## Ca3Ni4In4 (space group I-43m, #217), (100) facet, top layer 2 In, then 2 Ni
r²SCAN results
surface energy per unit area: 1.18 J m⁻²